DFT results

We ran r²SCAN+U on K2Pu3O8(TeO3)2 (P-1) and found that its electric field gradient V_zz at K is -0.95 ×10²¹ V/m², its potassium electric field gradient (EFG) asymmetry parameter is 0.71, its magnitude of C_Q(K) is 1.39 MHz, its highest nuclear quadrupole resonance frequency of potassium is 0.751 MHz, its electric field gradient V_zz at Te is -46.7 ×10²¹ V/m² and its tellurium electric field gradient (EFG) asymmetry parameter is 0.23.